| crystal | space group | system | theory | remark | result | experimental value |
|---|---|---|---|---|---|---|
| Al₃PAs₂ | Cc, no. 9 | neutral v_{P}, 36-atom supercell, referenced to the pure elements | MACE-MPA-0 (machine-learned potential) | - | formation energy E_f 3.6 eV | - |
| ordered Ta₀.₅Nb₀.₅(010) slab | Cmmm, no. 65 | 18.5 Å thick film | optB88-vdW | - | WF 5.0 eV | - |
| SnGe₂STe₂ | Cm, no. 8 | - | AM05 | doubtful: it includes the strain energy of another functional's geometry | ΔEf -0.2 eV/atom | - |
| Ga5P2NAs2 | Pm | - | GGA-PBE | - | theoretical density 4.780 g/cm³; average nearest-neighbor distance ⟨dNN⟩ 2.252 angstrom; lattice constant a 6.632 angstrom; b-axis length 3.841 angstrom; unit-cell parameter c 15.81 angstrom; conventional-cell β 97.83 degrees | - |
| HfTiO4 | P21/c | (001) surface, 10.4 Å film | GGA-PBE | - | specific surface energy 1.0 J m⁻² | - |
| InCuSe₂(100) slab | Pmn2₁, no. 31 | 8.3 Å thick film | PET-MAD-S 1.6 (machine-learned potential) | - | specific surface energy 0.3 J m⁻² | - |
| low quartz (SiO₂) | - | (0001) facet, 7.3 Å thick film | DFT-LDA | - | CBM depth below vacuum 5.2 eV | SiO2 (phase not stated): electron affinity = 0.9 eV |
| MoGeSi | P21/m | (010) surface, 6.8 Å film | GGA-PBEsol | - | WF 4.7 eV | - |
| NbTiGe₄(110) slab | F222, no. 22 | 6.6 Å thick film | GGA-PBE | - | specific surface energy 1.3 J m⁻² | - |
| CaF2-type NiSi₂(111) slab | - | 15.7 Å thick film | r²SCAN | - | DOS near EF (about ±0.2 eV) 0.303 states/eV per atom | - |
| GeC₃Si₆ | Cm, no. 8 | neutral v_{Si} (site 5 of 6), 30-atom supercell, referenced to the pure elements | GGA-PBEsol | - | formation energy E_f 1.3 eV | - |
| YLaO₃(010) slab | P2₁/m, no. 11 | 3.8 Å thick film | GGA-PBEsol | - | ionization potential (IP) 4.7 eV | - |